DFT results

Calculations on H at an interstitial site in amorphous In-Ge oxide (In:Ge = 5:1 at. ratio) (mean over sites) with HSE06 (remark: a learned potential made the glass; not checked against measurements; some of its traps are shallow in r2SCAN, and may ionise in a larger cell) yield an energy change from the hydride to a hydroxyl with two neighboring trapped electrons at charge -1 of -0.70 eV.
With HSE06, we obtain for H at an interstitial site in amorphous In-W oxide (In:W = 14:1 at. ratio) (mean over sites) (remark: a learned potential made the glass; not checked against measurements; some of its traps are shallow in r2SCAN, and may ionise in a larger cell) an energy change from the hydride to a hydroxyl with two neighboring trapped electrons at charge -1 of -0.64 eV.